Calculated properties

## decomposition PtCl2(CO)* → PtCl(CO)* + Cl* over Si-terminated PtSi(011), indexed with b < a < c
harmonic transition-state theory on rev-vdW-DF2 results
remark: this method missed its lab check on barriers; the saddle is mainly another motion than the bond's breaking; further bonds break past the saddle
log10 of the rate constant of the forward reaction in s⁻¹ at 200 °C: 12.2
log10 of the rate constant of the forward reaction in s⁻¹ at 300 °C: 12.2
log10 of the rate constant of the forward reaction in s⁻¹ at 400 °C: 12.3
log10 of the reverse reaction rate per site in s⁻¹ at unit coverages and 300 °C: 1.1

## splitting of adsorbed TiI4 into adsorbed TiI3 and one iodine adatom on the silicon-terminated (210) face of TiSi (axis lengths b < c < a)
harmonic transition-state theory on r2SCAN+rVV10//rev-vdW-DF2 results
remark: the same calculation in rev-vdW-DF2 missed its lab check on barriers
log10 of the rate constant of the forward reaction in s⁻¹ at 200 °C: 12.2
log10 of the rate constant of the forward reaction in s⁻¹ at 300 °C: 12.2
log10 of the rate constant of the forward reaction in s⁻¹ at 400 °C: 12.3
log10 of the reverse reaction rate per site in s⁻¹ at unit coverages and 300 °C: 9.7
log10 of the reactive sticking coefficient at 300 °C: 0.0

## Ru(10-11): cyclo[C(CHCH3)CHCH(O)CHCH]* → cyclo[C(CCH3)CHCH(O)CHCH]* + H*
harmonic transition-state theory on rev-vdW-DF2 results
remark: this method missed its lab check on barriers
log10 of the rate constant of the forward reaction in s⁻¹ at 200 °C: 9.9
log10 of the rate constant of the forward reaction in s⁻¹ at 300 °C: 10.4
log10 of the rate constant of the forward reaction in s⁻¹ at 400 °C: 10.8
log10 of the reverse reaction rate per site in s⁻¹ at unit coverages and 300 °C: 7.1

## the reaction chain-C6* → 2 CCC* on Ni/Si-terminated NiSi(111), chain-C6: a chain of bare carbon atoms
harmonic transition-state theory on r2SCAN+rVV10//rev-vdW-DF2 results
remark: the same calculation in rev-vdW-DF2 missed its lab check on barriers; the surface itself rearranges; the barrier may be too low, as DFT didn't follow the whole path
log10 of the rate constant of the forward reaction in s⁻¹ at 200 °C: -3.8
log10 of the rate constant of the forward reaction in s⁻¹ at 300 °C: -0.7
log10 of the rate constant of the forward reaction in s⁻¹ at 400 °C: 1.4
log10 of the reverse reaction rate per site in s⁻¹ at unit coverages and 300 °C: -7.8